gaseous HfBr, name: hafnium monobromide; binary-encounter-Bethe (BEB) theory on Hartree-Fock orbitals with an ωB97M-V threshold (remark: not checked against measurements; its ionization threshold is unsure); Maxwellian-averaged ionization rate coefficient at an electron temperature of 2 eV 1.6e-15 m³/s; Maxwellian-averaged ionization rate coefficient at an electron temperature of 3 eV 7.8e-15 m³/s